{"formula": "T-YTaO4", "sg": "I41/a", "case": "interstitial H", "xc": "DD-RSH-CAM", "trap level Et − Ev (+/−) [eV]": 5.00, "trap depth Ec − Et (+/−) [eV]": 2.36}
{"formula": "aluminium vanadate", "sg": "P1̄, #2", "case": "Alᵢ", "xc": "r²SCAN with HSE06 band edges", "trap level Et − Ev (3+/2+) [eV]": 1.75, "trap depth Ec − Et (3+/2+) [eV]": 2.97, "trap level Et − Ev (2+/+) [eV]": 3.13, "trap depth Ec − Et (2+/+) [eV]": 1.59, "trap level Et − Ev (+/0) [eV]": 3.50, "trap depth Ec − Et (+/0) [eV]": 1.21}
{"formula": "In₂GeS₄", "sg": "Pnma, #62", "case": "Ge_In, Wyckoff position 4c at (0.12, 0.25, 0.64)", "xc": "r²SCAN with HSE06 band edges", "remark": "further charges may be stable", "trap level Et − Ev (+/−) [eV]": 0.80, "trap depth Ec − Et (+/−) [eV]": 0.50}
{"formula": "(110) Sr₂Rh surface", "sg": "Fm3̄m, #225", "case": "outermost layer half a plane of Sr₂Rh, subsurface Sr₂Rh", "xc": "r2SCAN", "direction-averaged surface stress (tensile positive) [N/m]": 0.9}